Within r2SCAN+rVV10, ZrO₂:La (Pca2₁, 6.25% cation-site substitution, 1.56% of O sites vacant for charge balance) ((111) film biaxially strained by -2%, one Zr₃₀La₂O₆₃ SQS, P reversal in 32 f.u., lowest path found, path unconstrained) is found to have a cell volume per cation at the saddle point of 34.21 Å³ and a theoretical electronic band gap (at the transition state) of 3.81 eV.

Al₀.₆₇Sc₀.₃₃N (wurtzite), Ca content 4.17% and Ti content 4.17% of cation sites (fully relaxed, one Al₂₈Sc₁₆Ti₂Ca₂N₄₈ SQS, uniform switching through the layered hexagonal (P6_3/mmc) structure) was studied in r2SCAN+rVV10, where its cell volume per cation at the saddle point equals 22.73 Å³, its c/a at the transition state equals 1.299 and its theoretical electronic band gap (at the transition state) equals 1.64 eV.